| compound | space group | system | method | result |
|---|---|---|---|---|
| HfWGeSiO8 | P-1 | - | PET-MAD-S 1.6 (machine-learned potential) | G_H 151.7 GPa; Hill-averaged Young's modulus 381.7 GPa; isotropic Poisson ratio (VRH) 0.258; polycrystalline longitudinal elastic wave velocity v_l 7.587 km s⁻¹; S-wave velocity of the polycrystalline material 4.333 km s⁻¹; elastic Debye temperature θ_D 662.7 K |
| Gd2Fe3Si6 | Cmmm | - | PBE+U | length of lattice vector a 9.357 angstrom; b-axis lattice constant 10.37 angstrom; c-axis length 3.659 angstrom |
| GaAlSb2 | P3m1 | -1.5% uniaxial strain along [11-20] | DFT-PBEsol | average lateral strain 0.356 % |
| Cd2HgZnSe4 | P3m1 | - | DFT (r2SCAN) | harmonic mean of the directional hole effective masses 0.180 m0 |